{"formula": "tetragonal Au₃Fe₃MoSnZn", "sg": "P4mm", "xc": "r²SCAN", "atomic volume [Å³/atom]": 16.1}
{"formula": "Li4Be3O5", "sg": "Imm2", "xc": "G₀W₀@r2SCAN, before the exciton", "calculated fundamental gap from G0W0 without electron–hole interaction [eV]": 9.29}
{"formula": "tetragonal InMo₂Ti", "sg": "P4/nmm", "xc": "r²SCAN", "atomic volume [Å³/atom]": 17.8}
{"formula": "hexagonal NO₂Ta₂", "sg": "P6̄m2", "xc": "r²SCAN", "enthalpy of formation [eV per atom]": -2.01}
{"formula": "tetragonal CFeTh", "sg": "P4₂/mmc", "xc": "r²SCAN", "G-modulus [GPa]": 58, "Young's modulus [GPa]": 152}
{"formula": "triclinic AuGaGeO₅", "sg": "P1̄", "xc": "r²SCAN", "crystal density [g/cm^3]": 7.30, "cohesion energy [eV per atom]": 4.34}
{"formula": "Al2Ti2O7", "sg": "P1", "xc": "r²SCAN", "calculated Eg [eV]": 3.34}
{"formula": "Mn2FeGa", "sg": "Cmcm", "xc": "r²SCAN", "atomic volume [Å³/atom]": 13.2}